| compound | case | functional | substitutional energy [eV] |
|---|---|---|---|
| half-Heusler ZrNiBi | Pt$_{\mathrm{Ni}}$, 1 in 8 | PBEsol | -0.49 |